{"formula": "BeCd2O3", "sg": "No. 36", "case": "(110) face, 15.0 Å slab", "xc": "HSE12", "CBM depth below vacuum [eV]": 4.21}
{"formula": "HfZrTi2S8", "sg": "No. 12", "case": "free-standing 2D crystal, 1 monolayer", "xc": "r2SCAN", "CBM depth below vacuum [eV]": 5.67}
{"formula": "Cd2HgTe3", "sg": "No. 44", "case": "(100) face, 9.2 Å slab", "xc": "MS-B86bl", "CBM depth below vacuum [eV]": 3.86}
{"formula": "FeP4 (iron tetraphosphide)", "case": "(110) slab, approx. thickness 9 Å, Sb instead of the outermost P", "xc": "HSE12", "CBM depth below vacuum [eV]": 3.56}
{"formula": "MgCu2SiSe4", "sg": "No. 121", "case": "(100) face, 11.3 Å slab", "xc": "r2SCAN", "CBM depth below vacuum [eV]": 4.57}
{"formula": "CuGe2As3", "sg": "No. 44", "case": "(100) face, 4.0 Å slab", "xc": "HSE06", "CBM depth below vacuum [eV]": 4.15}
{"formula": "NbOBr2", "case": "V substituting for Nb in a sheet, 1 in 8", "xc": "r2SCAN", "CBM depth below vacuum [eV]": 4.84}
{"formula": "AgCuIn2Se4", "sg": "No. 121", "case": "(100) face, 11.8 Å slab", "xc": "r2SCAN+D3(BJ)", "CBM depth below vacuum [eV]": 5.21}
{"formula": "Sr2Pb", "sg": "No. 62", "case": "(001) face, 5.0 Å slab", "xc": "HSE06", "remark": "doubtful: the run may have ended in a false, metastable or unconverged electronic or spin state", "CBM depth below vacuum [eV]": 2.35}
{"formula": "ZnPS3", "sg": "R-3", "case": "sheet, 1 layer", "xc": "LDA", "CBM depth below vacuum [eV]": 4.01}
{"formula": "BaCuSeF", "sg": "No. 129", "case": "(100) face, 6.2 Å slab", "xc": "HISS+SOC", "CBM depth below vacuum [eV]": 1.80}
{"formula": "MgAgP", "sg": "F-43m", "case": "(110) surface, 8.6 Å film", "xc": "HSE06", "CBM depth below vacuum [eV]": 3.60}